{"compound": "Rb3CoH6", "space_group": "Fm-3m", "system": "+1.2% biaxial strain in the (111) plane", "method": "HSE06", "lattice parameter along the a axis [Å]": 8.586, "crystallographic density Dx [g/cm3]": 3.373, "mean nearest-neighbor separation [Å]": 1.977, "d_min(H–first shell) [Å]": 1.569, "longest H–X distance (X = first-shell neighbor) [Å]": 1.569, "out-of-plane strain ε⊥ for the (111) orientation [%]": -0.842}